Calculated properties

When Mg2AlSi (P2_1/m) is calculated with DFT-r2SCAN, the mean Bader charge on magnesium atoms is 1.53 e, the mean Bader charge on aluminum atoms is -0.16 e and the mean Bader charge on silicon atoms is -2.91 e. We ran DFT-r2SCAN on BaZn4Sn12 (Im-3) and found that its mean Bader charge on barium atoms is 1.28 e, its mean Bader charge on zinc atoms is -0.17 e and its mean Bader charge on tin atoms is -0.05 e. When SrCaMnRuO6 (P2_1) is calculated with r2SCAN+U, the mean Bader charge on strontium atoms is 1.62 e, the mean Bader charge on calcium atoms is 1.62 e, the mean Bader charge on manganese atoms is 1.87 e, the mean Bader charge on ruthenium atoms is 2.05 e and the mean Bader charge on oxygen atoms is -1.19 e. We ran r2SCAN+U+rVV10 on CoMoPoO6 (P21212) and found that its mean Bader charge on cobalt atoms is 1.45 e, its mean Bader charge on molybdenum atoms is 2.78 e, its mean Bader charge on polonium atoms is 2.45 e and its mean Bader charge on oxygen atoms is -1.11 e. When IrPtSb4 (P2_1/c) is calculated with DFT-r2SCAN, the mean Bader charge on iridium atoms is -0.88 e, the mean Bader charge on platinum atoms is -0.88 e and the mean Bader charge on antimony atoms is 0.44 e. When TiV2O6 (C2/m) is calculated with r2SCAN+U, the mean Bader charge on titanium atoms is 2.44 e, the mean Bader charge on vanadium atoms is 2.16 e and the mean Bader charge on oxygen atoms is -1.13 e. We ran r2SCAN+rVV10 on Mg3HgTe4 (P-43m) and found that its mean Bader charge on magnesium atoms is 1.60 e, its mean Bader charge on mercury atoms is 0.20 e and its mean Bader charge on tellurium atoms is -1.25 e. When Ac2MgMnS6 (P2_1/c) is calculated with DFT-r2SCAN, the mean Bader charge on magnesium atoms is 1.70 e, the mean Bader charge on manganese atoms is 1.39 e, the mean Bader charge on actinium atoms is 2.12 e and the mean Bader charge on sulfur atoms is -1.22 e. We ran r2SCAN+rVV10 on KRaAsS4 (P21/m) and found that its mean Bader charge on potassium atoms is 0.85 e, its mean Bader charge on radium atoms is 1.55 e, its mean Bader charge on arsenic atoms is 1.18 e and its mean Bader charge on sulfur atoms is -0.90 e. When Y3RuAg (C2/m) is calculated with DFT-r2SCAN, the mean Bader charge on yttrium atoms is 1.36 e, the mean Bader charge on ruthenium atoms is -2.46 e and the mean Bader charge on silver atoms is -1.62 e. We ran r2SCAN+rVV10 on Rb3TlCl6 (P21/c) and found that its mean Bader charge on rubidium atoms is 0.87 e, its mean Bader charge on thallium atoms is 1.40 e and its mean Bader charge on chlorine atoms is -0.67 e. When Y2PdZn4Ga3 (P-4m2) is calculated with DFT-r2SCAN, the mean Bader charge on yttrium atoms is 1.70 e, the mean Bader charge on palladium atoms is -0.88 e, the mean Bader charge on zinc atoms is -0.25 e and the mean Bader charge on gallium atoms is -0.51 e. We ran r2SCAN+rVV10 on Rb2BaMgBr6 (P2_1/c) and found that its mean Bader charge on rubidium atoms is 0.85 e, its mean Bader charge on barium atoms is 1.55 e, its mean Bader charge on magnesium atoms is 1.72 e and its mean Bader charge on bromine atoms is -0.83 e. When Cu2Au2Sn (P4/mbm) is calculated with DFT-r2SCAN, the mean Bader charge on copper atoms is 0.32 e, the mean Bader charge on gold atoms is -0.57 e and the mean Bader charge on tin atoms is 0.50 e. When La6IrPt2N (P2_1/c) is calculated with DFT-r2SCAN, the mean Bader charge on lanthanum atoms is 1.31 e, the mean Bader charge on iridium atoms is -1.89 e, the mean Bader charge on platinum atoms is -2.09 e and the mean Bader charge on nitrogen atoms is -1.82 e. We ran r2SCAN+rVV10 on C24H20Br2N2O4 (P-1) and found that its mean Bader charge on carbon atoms is 0.16 e, its mean Bader charge on hydrogen atoms is 0.06 e, its mean Bader charge on oxygen atoms is -0.95 e, its mean Bader charge on nitrogen atoms is -0.61 e and its mean Bader charge on bromine atoms is -0.10 e. When LaYZr2 (P4mm) is calculated with DFT-r2SCAN, the mean Bader charge on lanthanum atoms is 0.40 e, the mean Bader charge on yttrium atoms is 0.77 e and the mean Bader charge on zirconium atoms is -0.59 e. We ran r2SCAN+rVV10 on C10H8HgI2N2S2 (C2/c) and found that its mean Bader charge on nitrogen atoms is -1.32 e, its mean Bader charge on hydrogen atoms is 0.09 e, its mean Bader charge on mercury atoms is 0.59 e, its mean Bader charge on carbon atoms is 0.18 e, its mean Bader charge on sulfur atoms is 0.10 e and its mean Bader charge on iodine atoms is -0.36 e. When TiIr3Zn2 (Cmmm) is calculated with DFT-r2SCAN, the mean Bader charge on titanium atoms is 1.64 e, the mean Bader charge on iridium atoms is -0.92 e and the mean Bader charge on zinc atoms is 0.56 e. We ran r2SCAN+rVV10 on SiOF2 (Pbcm) and found that its mean Bader charge on silicon atoms is 3.39 e, its mean Bader charge on oxygen atoms is -1.66 e and its mean Bader charge on fluorine atoms is -0.86 e. When VCu4ZnAl2 (P4/mmm) is calculated with DFT-r2SCAN, the mean Bader charge on vanadium atoms is 0.92 e, the mean Bader charge on copper atoms is -0.93 e, the mean Bader charge on zinc atoms is 0.08 e and the mean Bader charge on aluminum atoms is 1.37 e. We ran r2SCAN+U+rVV10 on CoMn2O6 (Cmce) and found that its mean Bader charge on cobalt atoms is 1.68 e, its mean Bader charge on manganese atoms is 2.00 e and its mean Bader charge on oxygen atoms is -0.95 e. When Sc4NiPt2 (R-3m) is calculated with DFT-r2SCAN, the mean Bader charge on scandium atoms is 1.57 e, the mean Bader charge on nickel atoms is -1.06 e and the mean Bader charge on platinum atoms is -2.62 e. When Ca2NiPd3Ga4 (P-4m2) is calculated with DFT-r2SCAN, the mean Bader charge on calcium atoms is 1.44 e, the mean Bader charge on nickel atoms is -0.37 e, the mean Bader charge on palladium atoms is -1.03 e and the mean Bader charge on gallium atoms is 0.15 e. When SrAu2P4 (Fddd) is calculated with DFT-r2SCAN, the mean Bader charge on strontium atoms is 1.55 e, the mean Bader charge on gold atoms is -0.37 e and the mean Bader charge on phosphorus atoms is -0.20 e. We ran r2SCAN+rVV10 on LiInSn2Cl6 (R3) and found that its mean Bader charge on lithium atoms is 0.92 e, its mean Bader charge on indium atoms is 0.80 e, its mean Bader charge on tin atoms is 1.31 e and its mean Bader charge on chlorine atoms is -0.72 e. When Ca2Pt3CuSb4 (P-4m2) is calculated with DFT-r2SCAN, the mean Bader charge on calcium atoms is 1.48 e, the mean Bader charge on platinum atoms is -1.19 e, the mean Bader charge on copper atoms is -0.02 e and the mean Bader charge on antimony atoms is 0.16 e. We ran DFT-r2SCAN on Bi2ScGaO6 (P21/c) and found that its mean Bader charge on bismuth atoms is 1.94 e, its mean Bader charge on scandium atoms is 2.08 e, its mean Bader charge on gallium atoms is 2.00 e and its mean Bader charge on oxygen atoms is -1.33 e. When LaCu11Al (C2/m) is calculated with DFT-r2SCAN, the mean Bader charge on lanthanum atoms is 1.53 e, the mean Bader charge on copper atoms is -0.28 e and the mean Bader charge on aluminum atoms is 1.58 e. When NaAsI4 (C2/c) is calculated with r2SCAN+rVV10, the mean Bader charge on sodium atoms is 0.86 e, the mean Bader charge on arsenic atoms is 0.66 e and the mean Bader charge on iodine atoms is -0.38 e. When C13H13NO4 (C2) is calculated with r2SCAN+rVV10, the mean Bader charge on carbon atoms is 0.15 e, the mean Bader charge on hydrogen atoms is 0.08 e, the mean Bader charge on oxygen atoms is -0.84 e and the mean Bader charge on nitrogen atoms is 0.43 e. We ran DFT-r2SCAN on Sc2ZnSi2 (C2/m) and found that its mean Bader charge on scandium atoms is 1.47 e, its mean Bader charge on zinc atoms is -0.37 e and its mean Bader charge on silicon atoms is -1.28 e.